DFT results

Hf4InGeN2 (P-6m2), with the lattice vectors of Hf4InSnN2 by BEEF-vdW => density of states within about 0.2 eV of the Fermi energy 0.390 states/eV per atom
Ba5SrS2Se4 (C2/m) by HISS => volume per atom 34.2 Å³ per atom
Au2InSn7 (P1) by DFT (PBEsol) => enthalpy of formation -0.13 eV per atom
BaRhSi3 (I4mm) by HISS+SOC => volume per atom 18.9 Å³ per atom
AgVGe (P4/nmm), with the lattice vectors of MgVGe by optPBE-vdW => density of states within about 0.2 eV of the Fermi energy 1.026 states/eV per atom
Ge3SSe2 (C2/c) by DFT (PBEsol) => bulk modulus K 68 GPa
ordered NiGe0.5Si0.5 (Pmn21) by DFT (PBEsol) => density of states within about 0.4 eV of the Fermi energy 0.291 states/eV per atom, Voigt–Reuss–Hill shear modulus 73.52 GPa, E_Hill 192.6 GPa, Poisson's ratio (Hill) 0.310, longitudinal wave speed cL in a polycrystal 6.056 km/s, vt (polycrystal) 3.179 km/s
HfNH (F-43m) by B1WC => computed lowest direct band-gap energy E_dir 3.236 eV
Au2ZnGeTe2Se2 (P1) by hybrid DFT (HSE06) => computed energy band gap 1.81 eV
CsRbTl2Hg2S4 (P2) by DFT (r2SCAN) => volume per atom 35.2 Å³ per atom
LaSc2NS2 (P-3m1) by DFT (PBEsol) => density of states within about 0.2 eV of the Fermi energy 0.344 states/eV per atom, Voigt–Reuss–Hill shear modulus 70.35 GPa, E_Hill 176.5 GPa, elastic modulus C11 191.9 GPa, elastic modulus C12 71.25 GPa, elastic modulus C13 86.58 GPa
TaW5Ti2 (I4/mmm) by EAM (force field) => minimum optical phonon frequency ω_min at the Γ point (imaginary modes negative) 100.7 cm^-1
LaAgMg3In2 (P-4m2) by hybrid DFT (HSE06) => enthalpy of formation -0.29 eV per atom
CdZnGe (Cmcm) by hybrid DFT (HSE06) (remark: doubtful: it relaxed to a cell whose proportions differ from the given one's by over 8%) => computed energy band gap 0.00 eV
rock-salt baria, biaxially strained by +1% in the (110) plane, cell otherwise fixed by AK13 => computed lowest direct band-gap energy E_dir 3.553 eV [experiment: unstrained BaO (NaCl type, Fm-3m): smallest direct gap 3.98 eV (single crystal, 2 K, direct gap at X point)]
Ti2CAs (P63/mmc) by DFT (LDA) => volume per atom 12.6 Å³ per atom
Cd4HgSe5 (R3m), at 4 GPa by MACE-MPA-0+D3(BJ) (machine-learned potential) => volume per atom 27.0 Å³ per atom
Ga2Al2P3Sb (C2) by DFT (r2SCAN) => minimum optical phonon frequency ω_min at the Γ point (imaginary modes negative) 97.68 cm^-1
CsKNa2Te2 (P4mm) by mBEEF => volume per atom 38.2 Å³ per atom
ordered PbS0.2Te0.8 (C2/m) by DFT (r2SCAN) (remark: without LO-TO splitting) => maximum zone-center phonon frequency (no LO-TO splitting) 155 cm^-1
half-Heusler NbIrGe (F-43m), -3% uniaxial strain along [111] by TM (remark: doubtful: the cell isn't fully relaxed) => energy relative to the unstrained structure 9.340 meV/atom, uniaxial stress σ (positive in tension) -7.901 GPa
ZrVSe4 (C2/m) by r2SCAN+rVV10 => density ρ 5.488 g/cm^3, ⟨dNN⟩ 2.568 Å, cell length a 13.74 Å, length of lattice vector b 3.616 Å, c-axis length 6.254 Å, angle β between the conventional lattice vectors a and c 116.9 °
IrIn2 (C2/m) by DFT (PBEsol) => volume per atom 19.8 Å³ per atom
NbMnTe4 (P2/m), with the lattice vectors of IrMnTe4 by N12 => magnetization M 0.58 μB/atom
Y2ScInN4 (Pmmm) by MACE-MPA-0 (machine-learned potential) => bulk modulus K 159 GPa
Zn3Se2Te (P3m1) by MS-B86bl => enthalpy of formation -0.54 eV per atom
TiMoTe4 (Pmmn), with the lattice vectors of ZrMoTe4 by r2SCAN+rVV10 => ⟨dNN⟩ 2.760 Å, average Ti-site bond length (6 nearest neighbors) 2.786 Å
SiO2 (P21/c), +0.75% biaxial strain in the (100) plane by DFT (PBEsol) => minimum optical phonon frequency ω_min at the Γ point (imaginary modes negative) 20.60 cm^-1, one-third of the trace of the high-frequency dielectric tensor 2.235, static refractive index n(0) averaged over directions 1.495 [experiment: unstrained SiO2 (quartz, P3121): refractive index 1.55 (visible range); unstrained SiO2 (α-quartz, P3121): electronic permittivity 2.4]
K2TlTaSe4 (I-42m) by DFT (PBEsol) => volume per atom 30.8 Å³ per atom
Ti8Fe2ZnCd (I4/mmm) by DFT (r2SCAN) (remark: without LO-TO splitting) => maximum zone-center phonon frequency (no LO-TO splitting) 344 cm^-1
PdAuNiSn (P3m1), with the lattice vectors of InAuNiSn by DFT (PBEsol) => ab-plane ρ × λ 12.52 10⁻¹⁶ Ω m², bulk resistivity × MFP, c direction 16.13 10⁻¹⁶ Ω m²
BaLa2Cd (P4mm) by DFT (r2SCAN) => volume per atom 38.5 Å³ per atom